Calculated properties

When La in place of Al at the 180° domain wall on (10-10) in wurtzite AlN (the zigzag inversion boundary IDB*, charge 0, one defect per 185 Å² of wall, wall moving held flat) is calculated with PBEsol on r²SCAN+rVV10 geometries (remark: not checked against measurements), the barrier to domain-wall motion in the defect-free reference, same wall area is 5.594 eV.